Simulation summary

| compound | case | theory | remark | result |
|---|---|---|---|---|
| single gas-phase pair of neutral Br and Hg atoms | ΔE = E_pair − ΣE_atom, lowest electronic state identified | scalar-relativistic MP2 | not checked against measurements | interaction energy ΔE_int at 1.8 Å 6.197 eV; interaction energy ΔE_int at 2 Å 1.718 eV; interaction energy ΔE_int at 2.2 Å -0.045 eV; interaction energy ΔE_int at 2.4 Å -0.577 eV |
| single gas-phase pair of neutral Te and Ir atoms | ΔE = E_pair − ΣE_atom, lowest electronic state identified | scalar-relativistic ωB97M-V | not checked against measurements; lacks spin-orbit coupling, which matters here | interaction energy ΔE_int at 1.2 Å 132.4 eV; interaction energy ΔE_int at 1.3 Å 85.06 eV; interaction energy ΔE_int at 1.4 Å 53.83 eV; interaction energy ΔE_int at 1.5 Å 33.05 eV; interaction energy ΔE_int at 1.6 Å 19.54 eV; interaction energy ΔE_int at 1.8 Å 5.173 eV |
| single gas-phase pair of neutral Mg and Ti atoms | ΔE = E_pair − ΣE_atom, lowest electronic state identified | scalar-relativistic CCSD(T) | not checked against measurements | interaction energy ΔE_int at 0.15 Å 9354.8 eV; interaction energy ΔE_int at 0.2 Å 5353.8 eV; interaction energy ΔE_int at 0.25 Å 3360.0 eV; interaction energy ΔE_int at 0.3 Å 2280.3 eV; interaction energy ΔE_int at 0.35 Å 1626.5 eV; interaction energy ΔE_int at 0.4 Å 1142.9 eV |
| isolated neutral Tc–Tc diatomic system | ΔE = E_pair − ΣE_atom, lowest electronic state identified | scalar-relativistic LDA | not checked against measurements | interaction energy ΔE_int at 1.3 Å 30.14 eV; interaction energy ΔE_int at 1.4 Å 13.71 eV; interaction energy ΔE_int at 1.5 Å 3.876 eV; interaction energy ΔE_int at 1.6 Å -1.762 eV; interaction energy ΔE_int at 1.8 Å -6.186 eV; interaction energy ΔE_int at 2 Å -6.448 eV |
| single gas-phase pair of neutral Tc and Cd atoms | ΔE = E_pair − ΣE_atom, lowest electronic state identified | scalar-relativistic Hartree-Fock | not checked against measurements | interaction energy ΔE_int at 1.4 Å 47.98 eV; interaction energy ΔE_int at 1.5 Å 34.01 eV; interaction energy ΔE_int at 1.6 Å 23.94 eV; interaction energy ΔE_int at 1.8 Å 11.68 eV; interaction energy ΔE_int at 2 Å 5.835 eV; interaction energy ΔE_int at 2.2 Å 3.011 eV |
| isolated neutral Y–Y diatomic system | ΔE = E_pair − ΣE_atom, lowest electronic state identified | scalar-relativistic ωB97M-V | not checked against measurements | interaction energy ΔE_int at 1.3 Å 61.18 eV; interaction energy ΔE_int at 1.4 Å 41.10 eV; interaction energy ΔE_int at 1.5 Å 27.62 eV; interaction energy ΔE_int at 1.6 Å 18.49 eV; interaction energy ΔE_int at 1.8 Å 7.697 eV; interaction energy ΔE_int at 2 Å 2.676 eV |
| an isolated pair of neutral Si and Bi atoms | lowest electronic state found, relative to the separate atoms | scalar-relativistic MP2 | not checked against measurements; lacks spin-orbit coupling, which matters here | interaction energy ΔE_int at 1.6 Å 10.67 eV; interaction energy ΔE_int at 1.8 Å 2.609 eV; interaction energy ΔE_int at 2 Å -0.962 eV; interaction energy ΔE_int at 2.2 Å -2.287 eV |
| single gas-phase pair of neutral B and Rh atoms | ΔE = E_pair − ΣE_atom, lowest electronic state identified | scalar-relativistic PBE0 | not checked against measurements | interaction energy ΔE_int at 0.9 Å 49.08 eV; interaction energy ΔE_int at 1 Å 25.56 eV; interaction energy ΔE_int at 1.1 Å 11.99 eV; interaction energy ΔE_int at 1.2 Å 4.091 eV; interaction energy ΔE_int at 1.3 Å -0.500 eV; interaction energy ΔE_int at 1.4 Å -3.102 eV |